First-principles data

cubic zinc-blende Al$_{0.67}$Sc$_{0.33}$N with 16.7% of the cations substituted by Gd (no applied stress, one SQS realization with cell contents Al$_{24}$Sc$_{16}$Gd$_{8}$N$_{48}$) was studied in r2SCAN+rVV10 (remark: not checked against measurements), where its E − E$_{wz}$ equals 146.5 meV per formula unit.
sphalerite-type AlN with Zn and Zr occupying 25% and 25% of the cation sublattice, respectively (no applied stress, one SQS realization with cell contents Al$_{24}$Zn$_{12}$Zr$_{12}$N$_{48}$) was studied in DFT (PBEsol) (remark: not checked against measurements), where its E − E$_{wz}$ equals 56.7 meV per formula unit.
sphalerite-type GaN with Ca and Ti occupying 25% and 25% of the cation sublattice, respectively (no applied stress, one SQS realization with cell contents Ga$_{24}$Ca$_{12}$Ti$_{12}$N$_{48}$) was studied in DFT-LDA (remark: not checked against measurements), where its E − E$_{wz}$ equals 107.9 meV per formula unit.
Within DFT (r2SCAN), Al$_{0.75}$Sc$_{0.25}$N:Zr with compensating cation vacancies, layered hexagonal with the layers fixed flat, cation-site fractions 6.25% Zr and 2.08% vacant (no applied stress, one SQS realization with cell contents Al$_{32}$Sc$_{12}$Zr$_{3}$N$_{48}$) (remark: not checked against measurements) is found to have an E − E$_{wz}$ of 94.0 meV per formula unit.
cubic zinc-blende Al$_{0.83}$Sc$_{0.17}$N with 12.5% of the cations substituted by Y (no applied stress, one SQS realization with cell contents Al$_{34}$Sc$_{8}$Y$_{6}$N$_{48}$) was studied in DFT (PBEsol) (remark: not checked against measurements), where its E − E$_{wz}$ equals 97.3 meV per formula unit.
zinc blende AlN with Cr on 25% of the cation sites (stress-free, one quasi-random Al36Cr12N48 cell) was studied in DFT (r2SCAN) (remark: not checked against measurements; a structure has almost no gap, so the k-mesh may be too coarse; an electronic state is unsure), where its E − E$_{wz}$ equals 18.4 meV per formula unit.
zinc blende AlN with Gd on 16.7% of the cation sites (stress-free, one quasi-random Al40Gd8N48 cell) was studied in DFT (PBEsol) (remark: not checked against measurements), where its E − E$_{wz}$ equals 69.5 meV per formula unit.
rock salt AlN with Mg on 8.33% of the cation sites and Ta on 4.17% of the cation sites (stress-free, one quasi-random Al42Mg4Ta2N48 cell) was studied in HSE06 on r2SCAN+rVV10 geometries (remark: the same calculation in r2SCAN+rVV10 missed its lab check), where its E − E$_{wz}$ equals 244.2 meV per formula unit.